First-principles data

Formula, Space group, Case, Theory, Remark, Result
trigonal LN, -, Fe_Li, r²SCAN, this charge state isn't settled, "distance from the Fe atom to its nearest neighbour, O (charge +5) 1.82 Å; displacement of the Fe atom from the lattice site (charge +5) 0.21 Å"
ordered Hf0.5Zr0.5O2, P-1, "Fe_Hf, chemically ordered alloy", HSE06, -, "distance from the Fe atom to its nearest neighbour, O (charge -2) 2.08 Å; displacement of the Fe atom from the lattice site (charge -2) 0.08 Å"
Pb2ZrTiO6, R3m, interstitial Fe, HSE06, this charge state isn't settled, "distance from the Fe atom to its nearest neighbour, O (charge +6) 1.79 Å"